First-principles data

Task: estimate the r²SCAN+rVV10 result for Cs5Sb2I2 [#64].
Answer: quadrupole coupling size (I) 35.7 MHz and highest NQR line (I) 10.6 MHz